3C-SiC (space group F-43m) doped with 3.0×10²¹ cm⁻³ Se occupying 6.25% of the C sites, neutral dopants arranged periodically, fixed undoped r2SCAN cell, without spin-orbit interaction
functional: r²SCAN
remark: not checked against measurements; the Fermi level is uncertain
Fermi level relative to the conduction band minimum: 1.142 eV

cubic SrTiO3 (Pm-3m) with Cl on 2.08% of the O sites (1.0×10²¹ cm⁻³), periodic array of neutral dopants, at the undoped r2SCAN lattice, no spin-orbit coupling
functional: HSE06 on r²SCAN geometries
remark: not checked against measurements; forms that distort the whole host were lower
Fermi level relative to the conduction band minimum: 0.181 eV

cubic SrTiO₃ (Pm-3m) with F/(F+O) = 4.17% (2.1×10²¹ cm⁻³), neutral dopants arranged periodically, fixed undoped r2SCAN cell, without spin-orbit interaction
functional: LAK on r²SCAN geometries
remark: not checked against measurements; forms that distort the whole host were lower
Fermi level referenced to the CBM in the charged, jellium-compensated undoped cell with as many conduction electrons: 0.221 eV

I-doped 2H-MoTe₂ (P63/mmc) with 1% of Te sites substituted (2.6×10²⁰ cm⁻³), layered bulk, neutral dopants in a periodic supercell, undoped r2SCAN+rVV10 lattice parameters, without SOC
functional: LAK on r²SCAN+rVV10 geometries
remark: not checked against measurements
Fermi energy referenced to the CBM (RBA, dopant-free host, same electron density): 0.078 eV
g(EF) of the undoped host in the rigid-band model at equal electron concentration: 5.1e+21 per eV per cm³

InGaZnO4 (R3m) with Ta on 6.25% of the Zn sites (7.7×10²⁰ cm⁻³), crystal with Ga and Zn in separate layers, periodic array of neutral dopants, at the undoped r2SCAN lattice, site symmetry m, no spin-orbit coupling
functional: r²SCAN
remark: not checked against measurements
Fermi level referenced to the CBM in the charged, jellium-compensated undoped cell with as many conduction electrons: 1.742 eV

H_O-doped MgZnO₂ (Pmc21) at 3.12% site fraction, 1.3×10²¹ H/cm³, ordered alloy, periodic array of neutral dopants, site beside 2 Mg and 2 Zn, at the undoped r2SCAN lattice, site symmetry m, no spin-orbit coupling
functional: HSE06 on r²SCAN geometries
remark: not checked against measurements; another form is close in energy, and other methods may prefer it
Fermi energy referenced to the CBM (RBA, dopant-free host, same electron density): 1.103 eV
g(EF) of the undoped host in the rigid-band model at equal electron concentration: 2.2e+21 per eV per cm³

AlP (F-43m) with Si replacing 3.12% of the Al atoms (7.6×10²⁰ cm⁻³), neutral dopants arranged periodically, fixed undoped r2SCAN cell, without spin-orbit interaction
functional: HSE06 on r²SCAN geometries
remark: not checked against measurements
Fermi level relative to the conduction band minimum: 0.343 eV

P63mc InN containing 2.0×10²¹ cm⁻³ of Si_In substitutional defects (6.25% of In sites), neutral dopants arranged periodically, fixed undoped r2SCAN cell, without spin-orbit interaction
functional: TASK on r²SCAN geometries
remark: not checked against measurements
Fermi energy referenced to the CBM (RBA, dopant-free host, same electron density): 2.061 eV
g(EF) of the undoped host in the rigid-band model at equal electron concentration: 2.7e+21 per eV per cm³

In2O3 (Ia-3) with H on 1.04% of the O sites (4.8×10²⁰ cm⁻³), periodic array of neutral dopants, at the undoped r2SCAN lattice, no spin-orbit coupling
functional: TASK on r²SCAN geometries
remark: not checked against measurements
Fermi energy referenced to the CBM (RBA, dopant-free host, same electron density): 0.758 eV
g(EF) of the undoped host in the rigid-band model at equal electron concentration: 1.1e+21 per eV per cm³

cubic SrTiO₃ (Pm-3m) with F/(F+O) = 2.08% (1.0×10²¹ cm⁻³), neutral dopants arranged periodically, fixed undoped r2SCAN cell, without spin-orbit interaction
functional: TASK on r²SCAN geometries
remark: not checked against measurements; forms that distort the whole host were lower
Fermi level relative to the conduction band minimum: 0.136 eV